{"formula": "Cs2Mg5Pb3", "sg": "I4/mmm", "xc": "r2SCAN meta-GGA", "density [g/cm³]": 5.12, "energy above competing phases [meV/atom]": -26, "cohesive energy [eV/atom]": 2.08, "states at Fermi level [per eV per atom]": 0.37}
{"formula": "beta-BiI", "sg": "C2/m", "xc": "r2SCAN+D4", "density [g/cm³]": 6.73, "energy above competing phases [meV/atom]": 10}
{"formula": "barium cobalt oxide Ba2Co2O5", "sg": "I4/mmm, no. 139", "xc": "r2SCAN meta-GGA", "density [g/cm³]": 6.31, "cohesive energy [eV/atom]": 5.02, "states at Fermi level [per eV per atom]": 0.303}
{"formula": "potassium nickel manganese chloride K2NiMnCl6", "sg": "P4/mmm, no. 123", "xc": "r2SCAN+U", "density [g/cm³]": 2.82, "energy above competing phases [meV/atom]": 30}
{"formula": "BaMgPt intermetallic", "sg": "Pnma, no. 62", "xc": "GGA-PBE", "density [g/cm³]": 7.31, "energy above competing phases [meV/atom]": -22, "cohesive energy [eV/atom]": 3.66, "states at Fermi level [per eV per atom]": 0.32}
{"formula": "VMnCoGa intermetallic", "sg": "F-43m, no. 216", "xc": "r2SCAN meta-GGA", "density [g/cm³]": 7.93, "energy above competing phases [meV/atom]": 121, "cohesive energy [eV/atom]": 4.06, "states at Fermi level [per eV per atom]": 0.44}
{"formula": "Ba2Mn2CuAlP4", "sg": "P-4m2, no. 115", "xc": "r2SCAN meta-GGA", "density [g/cm³]": 4.78, "energy above competing phases [meV/atom]": -2, "cohesive energy [eV/atom]": 4.12}
{"formula": "europium cadmium sulfide Eu4CdS5", "sg": "I4/m, no. 87", "xc": "GGA-PBE", "density [g/cm³]": 5.83, "energy above competing phases [meV/atom]": 65, "cohesive energy [eV/atom]": 4.19, "states at Fermi level [per eV per atom]": 0.98}
{"formula": "sodium iron chromium oxide NaFeCrO4", "sg": "Pc, no. 7", "xc": "r2SCAN+U", "density [g/cm³]": 3.84}
{"formula": "manganese tantalum oxide Mn2TaO6", "sg": "P42nm, no. 102", "xc": "r2SCAN+U", "density [g/cm³]": 6.78}
{"formula": "KPbF3", "sg": "P213", "xc": "r2SCAN meta-GGA", "density [g/cm³]": 4.85, "cohesive energy [eV/atom]": 3.93}
{"formula": "CrO3", "sg": "P-1", "lab value": "CrO3 (Ama2): density 2.8 g/cm³, cohesive energy 1733.6 kJ/mol (298 K)", "xc": "r2SCAN+rVV10", "density [g/cm³]": 3.29, "energy above competing phases [meV/atom]": 166, "cohesive energy [eV/atom]": 4.61}
{"formula": "Sr2Mg(BO3)2", "sg": "C2/m", "xc": "r2SCAN+rVV10", "density [g/cm³]": 4.29, "energy above competing phases [meV/atom]": -35, "cohesive energy [eV/atom]": 6.33}
{"formula": "WBO4", "sg": "I41/amd, no. 141", "xc": "r2SCAN meta-GGA", "density [g/cm³]": 8.09, "energy above competing phases [meV/atom]": 108}
{"formula": "NaFe3Ge2O8", "sg": "Pmna, no. 53", "xc": "r2SCAN+U", "density [g/cm³]": 5.14, "energy above competing phases [meV/atom]": 22}
{"formula": "ThFe2B2", "sg": "I4/mmm", "xc": "GGA-PBEsol", "density [g/cm³]": 9.66, "states at Fermi level [per eV per atom]": 0.80}